First-principles data

transition-state theory on HSE06-D3(BJ)//r2SCAN+rVV10 run on a-SiO2 (4.1 F/nm²), etch step (*O)3SiF + CF4(g) → (*O)2SiF2 + *OCF3 (CF4 breaking the Si-O back bond), at the Si that starts bonded to F at 1.56, O at 1.61, O at 1.62 and O at 1.64 Å, whose 1.64 Å bond breaks, 1.45 nm² cell (remark: r2SCAN+rVV10 missed its lab check on barriers; one patch of a glass that a learned potential made; one site of one small amorphous model; the surface is metastable, as it has a lower form) finished: log10 of the forward rate per vacant site (s⁻¹) from the gas at a reactant partial pressure of 1 Torr and 25 °C = -56.6, log10 of the forward rate per vacant site (s⁻¹) from the gas at a reactant partial pressure of 1 Torr and 250 °C = -31.4, log10 of the forward rate per vacant site (s⁻¹) from the gas at a reactant partial pressure of 1 Torr and 600 °C = -17.8, log10 of the forward rate constant (s⁻¹) at 25 °C, starting from the adsorbed reactant = -49.7, log10 of the forward rate constant (s⁻¹) at 250 °C, starting from the adsorbed reactant = -23.3